Calculated properties

Crystal & Symmetry & Case & Functional & Result \\
\hline
orthorhombic Li$_2$ZnCoF$_7$ & Imma, no. 74 & - & r²SCAN & net magnetization 0.00 Bohr magnetons per atom \\
monoclinic TlInBi$_2$F$_8$ & Cm, no. 8 & -0.5% uniaxial strain along [100] & GGA-PBE & cell parameter a 8.018 Å; lattice constant b 8.111 Å; c-axis lattice parameter 8.233 Å; crystallographic density D$_x$ 5.516 g/cm^3; mean NN distance 2.297 Å; shortest F–X distance (X in the first shell) 2.163 Å \\
monoclinic BaCaZr$_2$O$_6$ & Pm, no. 6 & - & rigid-ion Morse (force field) & average volume per atom 14.5 Å³/atom \\
trigonal InScNP & P3m1, no. 156 & - & HSE06 & calculated minimum vertical band gap 1.632 eV \\